| Crystal | Symmetry | Case | Theory | Remark | Result |
|---|---|---|---|---|---|
| CdGaSbSe | R3m | - | r2SCAN + spin-orbit coupling | The undoped crystal's own electrons and holes change the coefficient by 10 μV/K or more up to 10¹⁸ per cm³ at 600 K and up to 10¹⁸ at 900 K, and the second set's often at heavier doping and lower temperature too. Those values hang on the gap, and on giving electrons and holes the same relaxation time. r2SCAN usually makes a gap too narrow. HSE06 gives these bands a gap of 0.74 eV | intrinsic conductivity per unit relaxation time (σ/τ) at room temperature 0.00013 ×10¹⁸ per Ω m s; intrinsic conductivity per unit relaxation time (σ/τ) at T = 600 K 0.025 ×10¹⁸ per Ω m s; intrinsic conductivity per unit relaxation time (σ/τ) at T = 900 K 0.19 ×10¹⁸ per Ω m s |
| InGaAs2 | I-42d | - | r2SCAN + spin-orbit coupling | The undoped crystal's own electrons and holes change the coefficient by 10 μV/K or more up to 10¹⁸ per cm³ at 600 K and up to 10¹⁹ at 900 K, and the second set's often at heavier doping and lower temperature too. Those values, of which some even have their sign reversed, hang on the gap, and on giving electrons and holes the same relaxation time. r2SCAN usually makes a gap too narrow. HSE06 gives these bands a gap of 0.80 eV | intrinsic conductivity per unit relaxation time (σ/τ) at room temperature 0.00024 ×10¹⁸ per Ω m s; intrinsic conductivity per unit relaxation time (σ/τ) at T = 600 K 0.044 ×10¹⁸ per Ω m s; intrinsic conductivity per unit relaxation time (σ/τ) at T = 900 K 0.31 ×10¹⁸ per Ω m s |
| Cu5O2(PO4)2 | P-1 | - | r2SCAN and HSE06 | - | optical permittivity ε_opt 3.49; ionic dielectric constant 4.23; refractive index (RI) 1.87; birefringence δ 0.188; reflectance in the transparent region below the gap 0.092; electronic polarizability 21.0 Å³ per formula unit |
| Ga2Se5 | I4/m | - | r2SCAN+rVV10 | - | Ga RMS displacement per axis at 0 K 0.045 Å; Se RMS displacement per axis at 0 K 0.044 Å |
| chalcopyrite CuBSe2 | - | conduction-band electrons | r2SCAN + spin-orbit coupling | - | largest ratio of power factor to scattering time at room temperature with a thermopower of at least 100 μV/K in magnitude 3.7 ×10¹⁰ W/(m K² s); largest ratio of power factor to scattering time at 600 K with a thermopower of at least 100 μV/K in magnitude 37 ×10¹⁰ W/(m K² s) |
| Ho3Au3Sb4 | I-43d | T/K = 600 | DFT-r2SCAN | - | κ_L 0.67 W m⁻¹ K⁻¹; isotopically pure lattice thermal conductivity 0.68 W m⁻¹ K⁻¹; κ_lat (grain size 100 nm) 0.53 W m⁻¹ K⁻¹; phonon thermal diffusivity D_ph 0.39 mm²/s; isochoric volumetric heat capacity 1.72 MJ/(m³ K); heat-capacity-weighted anharmonic linewidth-to-frequency ratio in percent 3.7 |
| FeZrTe | F-43m | holes | HSE06 + spin-orbit coupling | - | S (900 K, doping 1e+18 cm⁻³) 805 μV K⁻¹; S (900 K, doping 1e+19 cm⁻³) 607 μV K⁻¹; S (900 K, doping 1e+20 cm⁻³) 409 μV K⁻¹; S (900 K, doping 1e+21 cm⁻³) 218 μV K⁻¹ |
| Y2MnScS6 | P21/c | T/K = 300 | DFT-r2SCAN | - | lattice thermal conductivity along the a axis within a single 100 nm grain 1.5 W m⁻¹ K⁻¹; lattice thermal conductivity κ_L of an individual 100 nm crystallite along the b axis 1.7 W m⁻¹ K⁻¹; intragranular κ_lat along the c axis (grain size 100 nm) 1.6 W m⁻¹ K⁻¹ |